interfacial O in the Ru(0001)/Ti-TiN(111) coincidence interface (Ti-terminated TiN), 1 solute per 1.01 nm², 16:13 surface unit cell match, twist angle 13.9°, TiN strain 0.3% and 0.3%
functional: r2SCAN meta-GGA
remark: not checked against measurements; an idealized interface, with no sites tried inside the TiN
energy change on moving the solute from an interstitial site in bulk Ru to the most stable segregation site: -3.74 eV

hydrogen segregated at the Ru(0001)∥O-terminated α-quartz SiO2(0001) coincidence interface, substituting for Ru 1.4 Å from the interface plane, towards the SiO2, one solute atom per 0.82 nm², matched at 13:4 surface cells, rotated by 13.9°, SiO2 strained by -0.9% and -0.9%
functional: r2SCAN meta-GGA
remark: not checked against measurements; an idealized interface, with no sites tried inside the SiO2; the solute relaxes over 1 Å off that site
solute segregation energy, referenced to an interstitial site in bulk Ru (negative values favour segregation): -0.09 eV

C at the coincidence interface of Ru(0001) with Si-terminated 3C-SiC(111), one solute atom per 0.76 nm², matched at 4:3 surface cells, rotated by 30°, SiC strained by 1.4% and 1.4%
functional: RPBE
remark: not checked against measurements; an idealized interface, with no sites tried inside the SiC
energy change on moving the solute from an interstitial site in bulk Ru to the most stable segregation site: -0.58 eV

B at the (20-21)[1-210] symmetric tilt grain boundary of hcp Ru, A = 0.72 nm² per solute
functional: r2SCAN meta-GGA
remark: this method missed its lab check
energy change on moving the solute from an interstitial site in bulk Ru to the most stable segregation site: -1.56 eV

N at the coincidence interface of Ru(0001) with Ta-terminated WC-type TaN(0001), most stable interstitial site, one solute atom per 1.01 nm², matched at 16:13 surface cells, rotated by 13.9°, TaN strained by 2.2% and 2.2%
functional: r2SCAN meta-GGA
remark: not checked against measurements; an idealized interface, with no sites tried inside the TaN
solute segregation energy, referenced to an interstitial site in bulk Ru (negative values favour segregation): -3.16 eV

H solute at the coincidence interface between Ru(0001) and Ti(0001), area per solute 1.01 nm², surface cell ratio 16:13, relative rotation 13.9°, residual Ti strain 2.2% / 2.2%
functional: RPBE
remark: not checked against measurements; an idealized interface, with no sites tried inside the Ti
energy change on moving the solute from an interstitial site in bulk Ru to the most stable segregation site: -0.95 eV

B at the coincidence interface of Ru(0001) with Al-terminated α-Al2O3(0001), one solute atom per 0.76 nm², matched at 3:1 surface cells, rotated by 30°, Al2O3 strained by -1.6% and -1.6%
functional: RPBE
remark: not checked against measurements; an idealized interface, with no sites tried inside the Al2O3; the cell's two interfaces act on each other across the thin layer; a lower structure may exist
energy change on moving the solute from an interstitial site in bulk Ru to the most stable segregation site: -0.32 eV

N impurity at the coincidence-matched Ru(0001)/bilayer-graphene heterointerface, most stable interstitial site, one solute atom per 0.82 nm², matched at 13:16 surface cells, rotated by 13.9°, graphene strained by -1% and -1%
functional: r2SCAN+rVV10
remark: not checked against measurements; an idealized interface, with no sites tried inside the graphene
solute segregation energy, referenced to an interstitial site in bulk Ru (negative values favour segregation): -1.83 eV